Computed values

Crystal; Symmetry; System; Method; Remark; Result; experiment
HfGeSi4N8; R3m, no. 160; -; PW91; -; calculated energy gap 1.46 eV; -
ScSbSe2Te; R3m, no. 160; -; hybrid DFT (HSE06); -; calculated minimum vertical band gap 1.046 eV; -
cesium copper scandium chloride Cs2CuScCl6; P-3m1, no. 164; (11-20) biaxial strain, ε = -1.5%; DFT (PBEsol); -; "a 7.157 Å; lattice constant c 5.857 Å; ρ 3.704 g/cc; mean nearest-neighbor separation 2.694 Å; shortest Sc nearest-neighbour distance 2.469 Å; longest Sc bond length in the first coordination shell 2.476 Å"; -
PtSi5C5Sn; P3m1, no. 156; uniaxial strain ∥ [1-100]: +1.6%; DFT (PBE); -; electronic DOS in a window of about ±0.4 eV centered on the Fermi energy 0.114 states/eV per atom; -
MgSiO3; Ibam, no. 72; -; DFT (PBE); -; ΔHf -2.76 eV/atom; MgSiO3 (enstatite, Pbca): formation enthalpy -1546.8 kJ/mol (298 K)
potassium lanthanum tin oxide KLaSn2O6; Amm2, no. 38; -; DFT (PBE); doubtful; harmonic mean of the directional hole effective masses 2.027 mₑ; -
alpha-CsPbI3; Pm-3m, no. 221; -; DFT (PBEsol); -; calculated minimum vertical band gap 1.148 eV; -
α-cristobalite SiO2; P41212; -; DFT (LDA); -; calculated energy gap 5.41 eV; SiO2 (quartz, P3121): band gap 9.0 eV (approximate)